{"formula": "CoMnFeOsO6", "sg": "R3, no. 146", "xc": "r2SCAN+U", "computed band gap E_g [eV]": 0.78}
{"formula": "CdHfBr6", "sg": "P-31c, no. 163", "xc": "hybrid DFT (HSE06)", "computed band gap E_g [eV]": 4.01}